Compound	System	Method	Remark	Result
ZnO (P63mc) with F on 2.78% of the O sites (1.2×10²¹ cm⁻³)	periodic array of neutral dopants, at the undoped r2SCAN lattice, no spin-orbit coupling	TASK on r2SCAN geometries	the same calculation in HSE06 missed its lab check	theoretical doped-minus-undoped band gap difference using the host-like band edges -0.097 eV
rearranged form of amorphous Al2O3 with OH, after replacing 3.6 OH per nm² by F	reaction OH(surface) + HF(g) → F(surface) + H2O(g), 1.11 nm² cell	rev-vdW-DF2//r2SCAN+rVV10	not checked against measurements; a rebuilt layer, which a real surface needn't reach; one patch of a glass that a learned potential made	ΔEr averaged over coverage from 0 to this value -0.43 eV; average reaction energy from 1.8 per nm² to this coverage -0.38 eV